First-principles data

r2SCAN gives Ge6La4Zn7 in C2/m, #12 a La 5d projected DOS at the Fermi level (states/eV per La atom) of 0.78, a La 4f projected DOS at the Fermi level (states/eV per La atom) of 0.085, a Zn 3d projected DOS at the Fermi level (states/eV per Zn atom) of 0.011, a Ge 4s projected DOS at the Fermi level (states/eV per Ge atom) of 0.014 and a Ge 4p projected DOS at the Fermi level (states/eV per Ge atom) of 0.21.